Simulation summary

[r²SCAN] Al solute atom at the Σ3 (111) symmetric tilt grain boundary about [1-10] in fcc Cu, substituting for Cu in the grain-boundary plane, one solute per 0.66 nm² of GB area (remark: this method missed its lab check): E_seg vs. substitutional solute in bulk Cu (E_seg < 0: segregation favored) = 0.00 eV